Simulation summary

According to vdW-DF, the (100) surface of TaVP2 (Imm2) (6.5 Å film) has a mean density of states in a window of roughly ±0.2 eV centred on EF of 0.833 states/eV per atom.

According to GGA-PBE, a (101̄0)-oriented rhombohedral CoAl surface (No. 166) (5.5 Å thick film) has a magnetization M of 0.45 μ_B/atom.

According to PBEsol+D3(BJ), a (0001)-oriented α-quartz SiO₂ surface (7.4 Å thick film) has a CBM depth below vacuum of 5.05 eV. In experiments on SiO2 (amorphous), the electron affinity is 0.9 eV (298 K).

At the GGA-PBE level, an Al_{S}⁰ center (next to 3 Al and 1 Li) in trigonal LiAlS₂ (No. 156) (supercell of 36 atoms) shows an average outward displacement of the defect's nearest neighbors of 0.277 Å and a largest displacement magnitude among host-lattice atoms of 0.758 Å.